r²SCAN shifted to the HSE06 gap gives Rb<sub>3</sub>KMo<sub>2</sub>O<sub>8</sub> in P-3m1, #164 an ordinary index n<sub>o</sub> at 589 nm (E ⊥ c) of 1.75 and a n<sub>c</sub>(589 nm) of 1.79.
r²SCAN+U predicts that NiInO<sub>3</sub> in Pnma, #62 has an electric field gradient V<sub>zz</sub> at Ni of 0.55 ×10²¹ V/m², a Ni-site field-gradient asymmetry parameter of 0.72, an abs(C<sub>Q</sub>) for Ni of 2.15 MHz, a maximum nickel nuclear quadrupole resonance (NQR) frequency of 1.17 MHz, an electric field gradient V<sub>zz</sub> at In of -8.31 ×10²¹ V/m² and an In-site field-gradient asymmetry parameter of 0.95.
r²SCAN+rVV10 predicts that beta-magnesium antimonide has a splitting of the top two valence bands of 0.00 eV.
r2SCAN predicts that Fe<sub>7</sub>CoN<sub>2</sub> in Fm-3m, #225 has a Fe–N nearest-neighbor distance of 1.89 angstrom, a Fe–Co nearest-neighbor distance of 2.67 angstrom and a nearest-neighbour spacing d(Fe–Fe) of 2.67 angstrom.
r2SCAN predicts that Y<sub>6</sub>Pt<sub>5</sub>Cu in Immm, #71 has an Y 4d orbital occupancy per atom of 2.1, a mean energy of the filled yttrium 4d states measured from the Fermi level of -2.89 eV, a Pt 5d orbital occupancy per atom of 9.0, a mean energy of the filled platinum 5d states measured from the Fermi level of -3.53 eV, a Cu 3d orbital occupancy per atom of 9.7 and a mean energy of the filled copper 3d states measured from the Fermi level of -3.05 eV.
r2SCAN gives Np<sub>2</sub>Mo<sub>3</sub>Si<sub>4</sub> in P2<sub>1</sub>/c, #14 an elastic stiffness constant C<sub>46</sub> of 4.6 GPa.
r²SCAN+U+rVV10 predicts that SrPbMn<sub>2</sub>Cl<sub>8</sub> in I-4m2, #119 has a valence-band effective DOS at 300 K of 7.9e+19 cm^-3, a ΔE to next VB (same spin) of 0.27 eV and an energy offset to the valence-band maximum of the other spin channel of 0.31 eV.
r2SCAN gives Sc<sub>8</sub>As<sub>3</sub>SeS<sub>4</sub> in R-3m, #166 (remark: metallic, and in good metals electrons carry most of the heat) a Pugh's ratio B/G of 1.53, a v<sub>l</sub> of 6.45 km s⁻¹, a speed of sound (transverse waves) of 3.81 km s⁻¹, a Debye-averaged speed of sound of 4.22 km s⁻¹, a Debye temp. of 470 K and a theoretical minimum κ<sub>L</sub> of 1.1 W/m·K.
r2SCAN gives Li8Hg2In in R-3m a Hg 5d orbital occupancy per atom of 10, a mean energy of the filled mercury 5d states measured from the Fermi level of -7.52 eV, an In 5s orbital occupancy per atom of 1.5, a mean energy of the filled indium 5s states measured from the Fermi level of -5.25 eV, an In 5p orbital occupancy per atom of 3.2 and a mean energy of the filled indium 5p states measured from the Fermi level of -1.21 eV.
r²SCAN+rVV10 shifted to the HSE06 gap gives Cs<sub>4</sub>GaBr<sub>7</sub> in C2, #5 a direct optical absorption onset E<sub>onset</sub> at 1 μm⁻¹ of 3.82 eV, a calculated E<sub>onset</sub> − E<sub>g</sub> of 0.10 eV, a direct optical absorption onset E<sub>onset</sub> at 10 μm⁻¹ of 5.71 eV, an α<sub>dir</sub>(589 nm) of 0.00 per μm and a limiting efficiency of a 0.5-micrometre-thick solar cell based on the direct absorption spectrum of 0.3 %.
r²SCAN+rVV10 predicts that BaPb<sub>4</sub>S<sub>5</sub> in Immm, #71 has a formation energy per atom of -1.02 eV per atom.
r²SCAN+rVV10 gives C<sub>8</sub>H<sub>16</sub>N<sub>6</sub>O<sub>6</sub>S<sub>2</sub> in P-1, #2 a formation energy per atom of -0.50 eV per atom.
r2SCAN gives PdPt in I4<sub>1</sub>/amd, #141 a site-averaged Pd spin moment (incl. induced contributions) of 0.36 Bohr magnetons and a site-averaged Pt spin moment (incl. induced contributions) of 0.52 Bohr magnetons.
r2SCAN gives Y5AgAu2 in I4/mcm a DOS at E<sub>F</sub> with SOC of 0.95 per eV per atom.
r2SCAN predicts that Ta<sub>4</sub>VRu<sub>3</sub> in P4/mmm, #123 has an elastic stiffness constant C<sub>11</sub> of 386 GPa, an elastic stiffness constant C<sub>12</sub> of 211 GPa, an elastic stiffness constant C<sub>13</sub> of 184 GPa, an elastic stiffness constant C<sub>33</sub> of 406 GPa, an elastic stiffness constant C<sub>44</sub> of 87.3 GPa and an elastic stiffness constant C<sub>66</sub> of 125 GPa.
r2SCAN predicts that Ce<sub>5</sub>Y<sub>2</sub>O<sub>13</sub> in R3m, #160 has a formation energy per atom of -3.71 eV per atom.
r2SCAN predicts that ScNiRu<sub>2</sub>Ga<sub>4</sub> in R-3m, #166 has a calculated electronic band gap of 0.00 eV.
r²SCAN+rVV10 shifted to the HSE06 gap gives C6H14ClNO in P21 a RI (long-wavelength limit) of 1.58, an ε<sub>inf</sub> of 2.50, a refractive index at 589 nm of 1.60, a long-wavelength refractive-index anisotropy of 0.030, a birefringence value (Δn) at λ = 589 nm of 0.031 and an Abbe value of 65.
r2SCAN gives ZrAgB in R3m, #160 a ρλ along the worst axis of 59.9 ×10⁻¹⁶ Ω m².
r²SCAN+rVV10 shifted to the HSE06 gap predicts that MgGeBr<sub>4</sub> in R-3m, #166 has a RI (long-wavelength limit) of 2.17, an ε<sub>inf</sub> of 4.70, a refractive index at 589 nm of 2.27, a long-wavelength refractive-index anisotropy of 0.048, a birefringence value (Δn) at λ = 589 nm of 0.065 and an Abbe value of 15.
r²SCAN+rVV10 gives Ba<sub>2</sub>HgO<sub>2</sub>At<sub>2</sub> in C2/m, #12 a splitting of the top two valence bands of 0.05 eV.
r2SCAN predicts that Sc3RuGa3Ge2 in P-62m has a mean interband ε″ (800–2500 nm) of 20.
r2SCAN predicts that FeP<sub>3</sub> in P-1, #2 has a m<sub>h</sub>* (16° from a) of 1.3 m₀, a hole effective mass along a direction 22° from [110] of 4.1 m₀ and a m* of holes at 8° from the normal to (001) of 14 m₀.
r²SCAN+rVV10 gives Rb2CeScSe4 in P2/m a Bader volume averaged over Rb sites of 28.3 Å³, a Bader volume averaged over Ce sites of 21.1 Å³, a Bader volume averaged over Sc sites of 11.5 Å³ and a Bader volume averaged over Se sites of 37.9 Å³.